Computed values

Q: What does r²SCAN give for orthorhombic HfCu2Au (Pmmn)?
A: The free-carrier plasma frequency is 4.16 eV, the √⟨v_F²⟩ is 4.54 ×10⁵ m/s, the bulk resistivity × electron mean free path is 14.0 ×10⁻¹⁶ Ω m², the lowest free-carrier plasma energy is 3.58 eV, the highest plasma frequency ωp in any direction is 4.72 eV and the ρλ product along the best axis is 10.8 ×10⁻¹⁶ Ω m².

Q: What does r²SCAN give for tetragonal Mg5Pt4Ge (P4/mmm)?
A: The free-carrier plasma frequency is 6.77 eV, the √⟨v_F²⟩ is 9.81 ×10⁵ m/s, the bulk resistivity × electron mean free path is 11.3 ×10⁻¹⁶ Ω m², the lowest free-carrier plasma energy is 6.25 eV, the highest plasma frequency ωp in any direction is 7.02 eV and the ρλ product along the best axis is 10.1 ×10⁻¹⁶ Ω m².

Q: What does r²SCAN give for ZrVFe4 (F-43m)?
A: The free-carrier plasma frequency is 3.51 eV, the √⟨v_F²⟩ is 2.48 ×10⁵ m/s, the bulk resistivity × electron mean free path is 11.7 ×10⁻¹⁶ Ω m² and the spin polarization of the current is 48 %.

Task: estimate the r²SCAN result for LaPtP (I41md).
Answer: free-carrier plasma frequency 2.51 eV, √⟨v_F²⟩ 3.54 ×10⁵ m/s, bulk resistivity × electron mean free path 30.5 ×10⁻¹⁶ Ω m², lowest free-carrier plasma energy 1.85 eV, highest plasma frequency ωp in any direction 2.78 eV and ρλ product along the best axis 24.5 ×10⁻¹⁶ Ω m²